Simulation summary

We ran r2SCAN on an In atom (bonded to 6 O at 2.07 to 2.47 Å) in a-In₂O₃ (melt-quench model no. 4, without defects) (remark: such values missed their lab check, which had only other elements; a learned potential made the glass) and found that its ¹¹⁵In nuclear quadrupole coupling constant (C_Q) is -296 MHz and its asymmetry parameter η of the electric field gradient tensor is 0.62.